With DFT-r2SCAN, we obtain for GaSi18As6 [P-31m] a Wulff area fraction of the main facet family of 77 % and an elongation of the Wulff polyhedron of 1. Calculations on DyCa3S4 [Pmmm] with DFT-r2SCAN (remark: 100% if the elements aren't told apart) yield a Wulff area fraction of the main facet family of 67 %. With DFT-r2SCAN, we obtain for Zr4KO2N3 [R-3m] a Wulff area fraction of the main facet family of 55 %, an elongation of the Wulff polyhedron of 1, an equilibrium morphology sphericity of 0.71 and a ΔE_f (5 nm particle) of -2.143 eV atom⁻¹. With DFT-r2SCAN, we obtain for Ni7CoSi8 [P-1] (remark: 27% if the elements aren't told apart) a Wulff area fraction of the main facet family of 14 %. Calculations on Zr2CN [I4_1/amd] with DFT-r2SCAN (remark: 92% if the elements aren't told apart) yield a Wulff area fraction of the main facet family of 60 %. Calculations on Sc4AsS3 [I4/mmm] with r²SCAN+rVV10 (remark: 100% if the elements aren't told apart) yield a Wulff area fraction of the main facet family of 66 %. Calculations on Zr2ScN3 [Immm] with DFT-r2SCAN (remark: 100% if the elements aren't told apart) yield a Wulff area fraction of the main facet family of 67 %. With DFT-r2SCAN, we obtain for Ir7Co3 [C2/m] (remark: 73% if the elements aren't told apart) a Wulff area fraction of the main facet family of 40 %. Calculations on V2Ta3AgO13 [P1] with r²SCAN+rVV10 (remark: with most of the surface rearranged) yield a Wulff area fraction of the main facet family of 26 %. With DFT-r2SCAN, we obtain for LiCs2PO4 [Cmc2_1] a Wulff area fraction of the main facet family of 52 %. With r²SCAN+rVV10, we obtain for W16Ta2LiKSe6S30 [P-3m1] a Wulff area fraction of the main facet family of 65 % and an elongation of the Wulff polyhedron of 1. With DFT-r2SCAN, we obtain for BaFe2Co [Cmcm] (remark: 52% if the elements aren't told apart) a Wulff area fraction of the main facet family of 37 %.